Computed values

| crystal | space group | system | theory | remark | result |
|---|---|---|---|---|---|
| Cl-terminated m-HfO$_{2}$(-111) (9.2 Cl nm⁻²) | - | ligand transfer Cl* + Hacac → acac* + HCl, which hands acac to a top Hf atom (originally bonded to 4 O and 3 Cl), cell area 1.31 nm² | RPBE//r²SCAN+rVV10 | not checked against measurements; includes the strain of a crowded layer | adsorption energy of the unreacted molecule (negative = exothermic) 0.30 eV |
| gas-phase reaction AlH2 → AlH + H | - | - | ωB97M-V//PBE0-D3(BJ) | not checked against measurements | ΔH$_{diss}$(298 K) of the bond 192.3 kJ mol⁻¹; reaction Gibbs free energy at 298 K and 1 bar 166 kJ mol⁻¹; reaction Gibbs free energy at 500 K and 1 bar 147 kJ mol⁻¹; reaction Gibbs free energy at 700 K and 1 bar 128 kJ mol⁻¹ |
| amorphous Si$_{2}$N$_{2}$O surface model with NH$_{2}$, OH and NH groups at respective areal densities of 1.7, 3.4 and 3.4 nm⁻² | - | reaction N-H* + GeCl4 → N-GeCl3* + HCl, 10 Pa gas pressure, 1.18 nm² cell | transition-state theory on HSE06-D3(BJ)//r²SCAN+rVV10 | r2SCAN+rVV10 missed its lab check on sticking probabilities; includes a surface proton's move; its edge-sharing tetrahedra may be unusually reactive; one patch of a glass that a learned potential made; the slab has a lower form | log10 of the net rate per site in s⁻¹ at 150 °C, ignoring competing reactions -0.2; log10 of the net rate per site in s⁻¹ at 250 °C, ignoring competing reactions -0.3; log10 of the net rate per site in s⁻¹ at 350 °C, ignoring competing reactions -0.4; log10 of the net rate per site in s⁻¹ at 450 °C, ignoring competing reactions -0.5 |
| Ne–Te pair (neutral atoms, isolated) | - | unrestricted formalism, lowest electronic state obtained | scalar-relativistic Hartree-Fock | unlike r2SCAN's | number of excess majority-spin electrons at a distance of 0.3 Å 0.00; number of excess majority-spin electrons at a distance of 2 Å 2 |
| zinc-blende InP | #216 | molybdenum at the indium position (Mo$_{In}$) | r²SCAN+rVV10 with HSE06 band edges | - | zero-phonon energy for hole capture at a centre of charge 0 1.06 eV; structural relaxation energy after a defect of charge 0 captures a hole 0.10 eV; luminescence band width at room temperature for capture of a hole by the defect with charge 0 0.17 eV |
| SiO$_{2}$/Si$_{0.75}$Ge$_{0.25}$(110) stack with the Si$_{0.75}$Ge$_{0.25}$ coherently strained to silicon | - | Si atom (bonded to 4 O at 1.57 to 1.81 Å; 0.0 Å from the defect's centre; 4.0 Å into the amorphous SiO2 from the interface) at a Si dangling bond (backed by three O) (charge +1; 4.0 Å into the amorphous SiO2 from the interface) in a stack | HSE06 ΔSCF | atoms' shifts narrowly missed their lab check; one small model of the interface; atoms move off their sites; the frozen core made Si's shifts 12% too large in test molecules | ΔE$_{B}$(Si 2p) relative to the same atom in the defect-free system 2.10 eV |
| oxygen vacancy in amorphous In–Ga–Zn–O (In:Ga:Zn = 2:1:1) | - | Δμ = 0 relative to ½O$_{2}$, E$_{F}$ = CBM, sample 3 with 171 atoms | HSE06 (relaxed in HSE06) | a learned potential made the glass; not checked against measurements; the highest saddle's energy is only estimated | sum of the lowest formation energy and the long-range migration barrier, charge +2 3.19 eV |
| Pt$_{3}$Si | #62 | r2SCAN-relaxed structure, c < a < b | r²SCAN + Boltzmann transport with a constant mean free path | this method missed its lab check; the bands' parts of the mean Hall coefficient nearly cancel, so unequal scattering could change even its sign | apparent carrier conc. n$_{Hall}$ at 295 K (from magnitude of avg. R$_{H}$) 1.23 ×10²² cm⁻³; Hall mobility at 295 K normalized to a 1 nm mean free path 1.78 cm2/V·s |
| ClF3 adsorbed on bare W(110) | - | coverage 0.88 per nm², reacted: split into Cl (on W) and 3 × F (on W), 3 Cl-F bonds opened | vdW-DF2 | - | minimum Cl-W distance between adsorbate Cl and surface W 2.56 Å |
| a shorted capacitor of tetragonal (P4mm) BaTiO3 (001) between Pt(001) electrodes | - | 17 cation planes thick, ending in TiO2, at -2% biaxial strain, fcc Pt strained to fit the film, abrupt single-domain model | r²SCAN+rVV10 | not checked against measurements; carriers spilled into the film in r2SCAN+rVV10, so barriers and fields reflect a pinned band edge, not the interface | out-of-plane polarisation at the film centre normalised to the bulk value 87 % |
| MgCu$_{4}$Sn | #216 | r2SCAN-optimized geometry | r²SCAN + spin-orbit coupling + Boltzmann transport with a constant mean free path | the same calculation in r2SCAN missed its lab check; the mean Hall coefficient's sign depends on the scattering that is assumed | ordinary low-field Hall coefficient R$_{H}$ at 295 K (negative for electrons) 3.75 ×10⁻¹⁰ m³/C |
| c-In$_{2}$O$_{3}$ | - | hydrogen–fluorine complex (H$_{i}$–F$_{i}$), net charge 0 e | r2SCAN | such values missed their lab check | initial-state O 1s BE shift vs. pristine bulk (one atom, 0.9 Å from defect center) 0.70 eV; initial-state O 1s BE shift vs. pristine bulk (one atom, 2.6 Å from defect center) -0.11 eV; initial-state O 1s BE shift vs. pristine bulk (one atom, 2.9 Å from defect center) -0.08 eV; initial-state O 1s BE shift vs. pristine bulk (one atom, 3.1 Å from defect center) 0.25 eV; initial-state O 1s BE shift vs. pristine bulk (one atom, 3.2 Å from defect center) -0.32 eV; initial-state O 1s BE shift vs. pristine bulk (one atom, 3.3 Å from defect center) 0.37 eV |
| CaAl$_{2}$Si$_{2}$ | #164 | r2SCAN-optimized geometry | HSE06 | its Fermi surface is small, so slight doping could change this greatly | ballistic conductance per unit area across the (0001) plane 0.0180 ×10¹⁵ S/m²; ballistic conductance per unit area across the (10-10) plane 0.0320 ×10¹⁵ S/m²; ballistic conductance per unit area across the (11-20) plane 0.0324 ×10¹⁵ S/m²; ballistic conductance per unit area across the (10-11) plane 0.0300 ×10¹⁵ S/m² |
| GeI4 adsorbed on bare Cu(111) | - | coverage 1.14 per nm², reacted: split into GeI (on Cu) and 3 × I (on Cu), 3 Ge-I bonds opened | vdW-DF2 | the same calculation in r2SCAN+rVV10 missed its lab check | energy of reactive adsorption from the gas phase, negative for exothermic adsorption -3.11 eV |
| additional F atom in a-TiSi | - | not ZPE-corrected, lowest-energy site of one cell, surrounding Ti atoms at 2.07, 2.12, 2.13 and 2.16 Å | RPBE on rescaled r²SCAN geometries | not checked against measurements; a site's energy may be too low, if the glass itself settled; a most stable site has a host atom moved to another place, and a lower one may have been missed; a learned potential made the glass | solution energy E$_{sol}$ at the lowest-energy site (per atom, referenced to F$_{2}$ gas) -2.64 eV |
| 4H-SiC | P63mc | interstitial H next to interstitial N, in its lowest form at each charge | DD-r²SCAN | not checked against measurements | Ω$_{rel}$ for q = +1 with E$_{F}$ at the valence-band maximum 11.9 Å^3; trace of the relaxation volume tensor for q = +1, E$_{F}$ at the CBM 12.4 Å^3; slope of defect formation energy vs. (001) biaxial tensile strain, charge state +1, Fermi level at VBM -368 meV/%; strain derivative of the defect formation energy for uniaxial stress along [100] (tensile strain positive), charge state +1, E$_{F}$ at the VBM, minimum over defect orientations -188 meV/%; max ∂E$_{form}$/∂ε for [100] uniaxial stress, tension positive, maximum taken over orientations, charge state q = +1, ε$_{F}$ = VBM -65 meV/% |